AgCu2S2O10 (C2/m) / r2SCAN meta-GGA / n at 589 nm 1.100 / k (589 nm) 0.781 / n at 193 nm 1.771 / k (193 nm) 0.109
Co3Cu2 (R-3m) / HISS / theoretical electronic band gap 0.00 eV
2H-TaS2 (P63/mmc) / TM (remark: doubtful: it includes the strain energy of another functional's geometry) / relative energy E$_{rel}$ (reference: R-3m structure) -35.16 meV atom⁻¹
gold germanide Au$_8$Ge (#139) / r2SCAN meta-GGA / elastic tensor component C$_{44}$ 19.58 GPa / Poisson's ratio (Hill) 0.468
Cs$_2$TeCl$_4$Br$_2$ (#139) / DFT (PBEsol) / elastic tensor component C$_{13}$ 7.85 GPa / elastic tensor component C$_{33}$ 16.44 GPa / elastic tensor component C$_{44}$ 7.27 GPa / Poisson's ratio (Hill) 0.262 / polycrystalline P-wave velocity 2.221 km/s / isotropic aggregate V$_S$ 1.261 km/s
hexagonal InGaO$_3$, [11-20]–[0001] shear strain: +3.38% / DD-r2SCANH / theoretical minimum vertical band gap 4.332 eV; vs expt.: unstrained InGaO3 (β-Ga2O3 type, C2/m): band gap = 3.3 eV (approximate)
CCl$_3$F$_3$Pb (#12) / rVV10 (remark: without LO-TO splitting) / highest phonon wavenumber at q = 0 (without LO–TO splitting) 1113 cm^-1
Pb$_2$SSe, nanosheet, both in-plane lattice constants changed by +1.6% / HSEsol / theoretical electronic band gap 1.92 eV